Calculated properties

Within ωB97M-V//ωB97X-D3(BJ), the gas-phase dissociative ionization e⁻ + SiHEt → SiH + C2H5⁺ + 2 e⁻ (remark: not checked against measurements) is found to have a 0 K thermochemical limit for the reaction of 11.00 eV.
the surface reaction CH3C(O)2CHC(CH3)O_ads → CH3C(CH)O_ads + CH3C(O)O_ads over Ru(0001) was studied in r²SCAN+rVV10//rev-vdW-DF2 (remark: the same calculation in rev-vdW-DF2 missed its lab check), where its activation barrier relative to the adsorbed reactant equals 0.44 eV.
gaseous ZnCpCl⁻ (doublet, rearranged, anion of: chloro(cyclopentadienyl)zinc) was studied in ωB97X-D3(BJ), where its shortest d(Zn–C) equals 2.300 Å and its Zn–Cl separation equals 2.316 Å.
Interstitial Na in HfZrO4 (space group P-1) (an ordered alloy) was studied in DFT-HSE06, where its nearest-neighbor Na-O distance (charge state +1) equals 2.04 Å and its nearest-neighbor Na-O distance (charge state 0) equals 2.05 Å.
Within DFT-r2SCAN, Ru on Ga's site in zinc-blende GaP (space group F-43m) is found to have a Q_Bader(Ru), q = +1 of 0.23 e, a Q_Bader(Ru), q = 0 of 0.19 e, a Q_Bader(Ru), q = -1 of 0.09 e and a Q_Bader(Ru), q = -2 of 0.00 e.
Within r²SCAN (VASP), one Ge atom replacing one Si atom at the (0001)-plane stacking fault SF(4,1) in hexagonal silicon carbide (SiC) (space group P6_3mc) (4H stacking, Zhdanov indices ordered towards the Si face, total charge 0 e) is found to have a Bader charge of Ge at the site nearest the fault plane of 1.5 e, a closest germanium–carbon contact at the position nearest the plane of the fault of 1.953 Å, a distance of the Ge atom from its nominal position when occupying the site nearest the fault plane of 0.00 Å, a Bader charge of Ge far from the fault of 1.5 e, a minimum Ge–C distance far from the fault plane of 1.955 Å and an off-site shift Δr(Ge) at a site remote from the fault of 0.00 Å.
Within r²SCAN + harmonic transition-state theory, a Ge DB backed by three O atoms near the Ge(001)/GeO2 interface (3.7 Å into the amorphous GeO2 from interface 2, total charge 0, reaction: Ge-H → bare Ge + H on a nearby anion) (remark: one path at one site in one model; only H's modes are counted; no tunnelling; not checked against measurements) is found to have a H/D KIE for the forward step at 125 °C of 2.4 and a H/D KIE for the forward step at 400 °C of 1.8.
Within LAK on r²SCAN geometries, an O atom (bonded to 2 In and 1 Ga at 1.90 to 2.18 Å) in indium gallium oxide (amorphous, 3 In per 1 Ga) (undefected host, quenched structure no. 2) (remark: such values missed their lab check; a learned potential made the glass) is found to have a ¹⁷O quadrupole coupling C_Q (eQV_zz/h) of 4.27 MHz.
Within DFT-HSE06, indium-site iron in c-indium oxide (charge 0, spin 5/2, on the In site with 6 O at a mean 2.19 Å, about C2 symmetry, nucleus: O with 1 Fe at 2.02 Å and 3 In at 2.21 to 2.24 Å, 2.02 Å from the atom with the most spin, mean of 2 alike) is found to have a principal component of A(¹⁷O) with the smallest absolute value of -8.23 MHz, an intermediate-magnitude principal value of the ¹⁷O hyperfine tensor of -9.81 MHz, a ¹⁷O A-tensor eigenvalue of largest magnitude of -16.6 MHz and an A_iso^core(¹⁷O) of 3.11 MHz.
Within harmonic transition-state theory on RPBE//rev-vdW-DF2, the reaction Ti(CH3)Br3* → TiBr3* + CH3* on Al-terminated Al3Ti(110) (remark: a stray imaginary mode, so a lower structure may lie near; no saddle was found on the path) is found to have a base-10 logarithm of the forward reaction rate constant in s⁻¹ at 200 °C of 10.4, a base-10 logarithm of the forward reaction rate constant in s⁻¹ at 300 °C of 11.3 and a base-10 logarithm of the forward reaction rate constant in s⁻¹ at 400 °C of 11.9.
the fourth transition state in the aqueous oxidation of the Ge-Sn bond of GeF3-SnH3 (a cluster model of GeSn) by peracetic acid (3 further explicit waters, etchant at 1 mol/L, multistep oxidation; at this point: Sn-O forms and Sn-O breaks) was studied in B3LYP-D4/C-PCM, where its Ge-Sn bond distance (bond to the leaving group) equals 4.831 Å and its modulus of the imaginary frequency ω_i equals 51 cm-1.
SrTiO3 perovskite ((001) film clamped to the lattice of SrMoO3, space group Ima2) was studied in r²SCAN+rVV10 (remark: not checked against measurements), where its mean strontium–ligand distance equals 2.750 Å, its minimum bond length around Sr equals 2.639 Å, its effective CN of Sr atoms equals 11.3, its Δr_max(Sr) from the ideal site equals 0.12 Å, its mean titanium–ligand distance equals 1.944 Å and its minimum bond length around Ti equals 1.878 Å.
A Ga atom (neighbours O at 1.84, 1.89 and 1.89 Å; nearest metal Ga at 3.03 Å; 1.77 Å from the defect) with the most spin in its sphere at an O vacancy (charge +1; the missing O was bonded to 3 Ga; nearest metals Ga at 1.8 Å, Ga at 1.8 Å, Ga at 2.6 Å, Ga at 3.5 Å and Ga at 3.5 Å) in gallium zinc oxide (amorphous, 2 Ga per 1 Zn) was studied in DFT-r2SCAN (remark: not checked against measurements; a learned potential made the glass; this method's Ga and In couplings were 30 to 70% too small in two measured radicals; the isotropic part lacks core polarization; this form is never the stable one in HSE06), where its ⁶⁹Ga isotropic HFC constant equals 2415 MHz, its ⁶⁹Ga hyperfine tensor eigenvalue closest to zero equals 2344 MHz, its ⁶⁹Ga hyperfine coupling A_yy (intermediate-magnitude principal value) equals 2346 MHz and its principal ⁶⁹Ga hyperfine coupling constant of largest magnitude equals 2554 MHz.
Within HSE06 on r²SCAN+rVV10 geometries, the antipolar Pbca phase of ZrO2 with Ca and Mo substituted on 3.12% and 3.12% of the cation sites, respectively (zero pressure, one Zr30CaMoO64 SQS) (remark: not checked against measurements) is found to have a calculated bandgap (counting any defect levels) of 3.20 eV.
The band of the antisymmetric C-H stretch of CH2 bonded to two C (one mode per cell) at the reacting site after the step O-H* + Ru(EtCp)(dmpd) → O-Ru(EtCp)* + Hdmpd (dmpd = 2,4-dimethylpentadienyl) on α-cristobalite SiO2(101) with 4.9 single silanols per nm² (1.6 nm² cell) was studied in DFT-PBEsol (remark: not checked against measurements; the product may have lower forms; rough, from few k-points), where its total in-plane IR intensity per cell (both components added) equals 9.6 km/mol.
Within r²SCAN ΔSCF on HSE06 geometries, an O atom (bonded to 3 Hf at 2.10 to 2.14 Å; 5.7 Å into the amorphous HfO2 from the interface) in a stack of HfO2 on InGaZnO4 (both amorphous) (remark: atoms' shifts narrowly missed their lab check; one small model of the interface; the band offset between the layers probably has the wrong sign) is found to have an O 1s core-level shift with respect to the mean binding energy in the a-InGaZnO4 interior of -0.71 eV.